Simulation summary

[HSE06 hybrid DFT] Hf3Ru6InGa2 (Immm): formation enthalpy = -0.7 eV per atom
[DFT (PBEsol)] triclinic Ca2Al7GaO14 (P1) (remark: doubtful: the cell may not be fully relaxed): static εr = 13
[DFT (PBEsol)] MgZnS2 (R3m): cell volume per atom = 21 Å^3/atom
[MS1] tetragonal Ba4BiTeSBr (I-4m2): average electron effective mass = 0.40 m_0
[PET-MAD-S 1.6 (machine-learned potential)] ZnSiN2 (I-42d), +3% biaxial strain in the (110) plane: energy difference ΔE with respect to the unstrained lattice = 24.24 meV atom⁻¹, average of the two in-plane principal stresses (tension taken as positive) = 12.11 GPa
[DFT (PBEsol)] tetragonal KBa2PO (P4/mmm): cell volume per atom = 27 Å^3/atom
[rSCAN] tetragonal MgAs2 (I4_122), +5.4% shear deformation between [110] and [001]: energy difference ΔE with respect to the unstrained lattice = 5.863 meV atom⁻¹, shearing stress = 1.428 GPa
[r2SCAN meta-GGA] LuMoN3 (Cmcm): shear sound speed (polycrystalline) = 3.114 km s⁻¹, Debye temperature from elastic wave velocities = 440.5 K
[rVV10] hexagonal PbAt2 (P6_3mc): elastic constant C33 = 27.01 GPa, elastic constant C44 = 8.48 GPa, ν_VRH = 0.320
[DFT (PBEsol)] trigonal Ti3CuAl2 (P3m1): frequency of the lowest Γ-point optical mode (negative values denote imaginary frequencies) = 75.73 1/cm
[PET-OMat-S (machine-learned potential)] tetragonal Ru4Al3Ge (P4/mmm): G_VRH = 91.49 GPa, VRH Young's modulus = 237.9 GPa, elastic constant C11 = 317.6 GPa, elastic constant C12 = 140.8 GPa, elastic constant C13 = 138.5 GPa, elastic constant C33 = 314.8 GPa
[r²SCANh] trigonal TlScCdF6 (P312): calculated electronic band gap = 5.6 eV
[DFT (PBEsol)] orthorhombic B2PAs (Pmc2_1), +1.2% biaxial strain parallel to (001): frequency of the lowest Γ-point optical mode (negative values denote imaginary frequencies) = 137.4 1/cm
[rVV10] Ge4S3Se3Te2 (P3m1), on the lattice of Sn4S3Se3Te2: near-Fermi-level density of states (DOS, window half-width ≈ 0.4 eV) = 0.669 states/eV per atom
[DFT (PBEsol)] Cs2PoBrCl5 (I4mm): static εr = 8
[DFT (PBEsol)] tetragonal Ba2SrZn (P4/mmm): near-Fermi-level density of states (DOS, window half-width ≈ 0.2 eV) = 1.167 states/eV per atom, average electron speed at the Fermi level = 2.876 10⁵ m/s, G_VRH = 10.15 GPa, VRH Young's modulus = 24.80 GPa, elastic constant C11 = 33.07 GPa, elastic constant C12 = 6.23 GPa